1. C14H38N4NiO10 (P-1, No. 2): r2SCAN+rVV10 shifted to the HSE06 gap refractive index along a* (λ = 589 nm) 1.53, refractive index n for 589 nm light polarised nearly perpendicular to (010) 1.61, principal index of refraction at λ = 589 nm with vibration direction 4° from c 1.66